Simulation summary

Within r2SCAN+rVV10, NbRb4O4 (C2/m) is found to have a mean atomic volume of 22.3 Å³/atom. KNaSeO4 (I-4) was studied in LDA, where its theoretical Eg^dir equals 3.907 eV. RhYF6 (R-3) was studied in PBEsol, where its theoretical Eg^dir equals 1.889 eV. MnP-type PdSi (Pnma) (-2% biaxial strain in the (001) plane) was studied in r2SCAN (remark: without LO-TO splitting), where its highest phonon wavenumber at q = 0 (without LO–TO splitting) equals 390 cm^-1. Within PBEsol, Zn2BeGe3As6 (C2) is found to have a bulk elastic modulus of 71 GPa. Within PBEsol, Ni2GeSi (Pmn21) is found to have a D(E) averaged from about 0.4 eV below to about 0.4 eV above EF of 0.291 states/eV per atom, a G_VRH of 73.52 GPa, a Young's modulus (Voigt–Reuss–Hill average) of 192.6 GPa, a Poisson's ratio from the Hill-averaged bulk and shear moduli of 0.310, a polycrystalline longitudinal sound velocity of 6.056 km s⁻¹ and a transverse acoustic velocity vT in polycrystalline form of 3.179 km s⁻¹. Within HSE06, ordered CdS0.75Te0.25 (P3m1) is found to have a theoretical bandgap of 0.74 eV. Within optPBE-vdW, ordered Hf0.5Zr0.5Se0.75S0.5Te0.75 (Pm) (remark: doubtful: the cell and its end members may not have kept one structure) is found to have an energy of mixing ΔE_mix (reference states: Hf2Zr2S5Te3 and Hf2Zr2Se5Te3, both in space group Pm) of 2.335 meV atom⁻¹. Zn5MgS2Se2Te2 (P1) was studied in HSE06, where its theoretical bandgap equals 2.10 eV. Within PBEsol, Mo2CuAl (P4/mmm) is found to have a bulk resistivity × MFP, basal plane of 8.049 10⁻¹⁶ Ω m² and a ρ0λ along c of 12.79 10⁻¹⁶ Ω m². Gd2In (P63/mmc) was studied in HSE06, where its D(E) averaged from about 0.2 eV below to about 0.2 eV above EF equals 0.689 states/eV per atom, its spin polarisation of the electronic states near the Fermi level equals 50.64 % and its largest local magnetic moment (spin contribution) equals 7.591 μB. epsilon-Co3N was studied in rMGGAC, where its net spin moment equals 0.97 μ_B/atom. Ni8Nb (I4/mmm) was studied in PBEsol, where its wavenumber of the lowest-lying optical phonon at the Brillouin zone centre (negative if imaginary) equals 167.1 cm^-1. Within HSE06, PbMnY (P63/mmc) (on the lattice of ScMnPb) is found to have a theoretical bandgap of 0.00 eV. Within SOGGA, CuCo (P63/mmc) is found to have a D(E) averaged from about 0.4 eV below to about 0.4 eV above EF of 1.029 states/eV per atom, a spin polarisation of the electronic states near the Fermi level of -64.06 % and a largest local magnetic moment (spin contribution) of 1.558 μB. HgZn2AsI3 (Pm) was studied in r2SCAN, where its mean atomic volume equals 34.8 Å³/atom.